Simulation summary

## Au-Cu-Sn compound AuCuSn2 in P-6m2
r²SCAN results
DOS within ~0.2 eV of E_F: 0.328 states/eV per atom

## ScNbSi2 in Pmc21, (010) surface, 5.2 Å film
GGA-PBE results
work function Φ: 4.0 eV